Simulation summary

Calculations on HfCl4 on Si(100)-(2×1) bearing a NH2–H pair on every dimer in the same-side (non-alternating) arrangement along the row (non-dissociative adsorption, θ = 0.85 nm⁻²) with ωB97M-V//r2SCAN+rVV10 (remark: not checked against measurements) yield an adsorption energy (negative if bound) of -2.06 eV.

With rev-vdW-DF2//r2SCAN+rVV10, we obtain for Ta(NMe2)5 adsorbed on amorphous Al2O3 with 7.2 OH per nm² (non-dissociative adsorption, θ = 0.45 nm⁻²) (remark: not checked against measurements; partly dissociated, with a bond stretched by over 18%; one small patch, and a learned potential made the glass; the surface is metastable, as it has a lower form; at best metastable, as a reacted form is lower in r2SCAN+rVV10; a bond of the surface opens) an adsorption energy (negative if bound) of -1.26 eV.